Computed values

* trigonal Mn2MoO9Sr3 (P-3m1): r2SCAN+U local magnetic moment on Mn 3.45 Bohr magnetons, local magnetic moment on Mo 0.06 Bohr magnetons
* monoclinic Ag3Br2Cl6U (C2/m): r2SCAN+U local magnetic moment on U 1.15 Bohr magnetons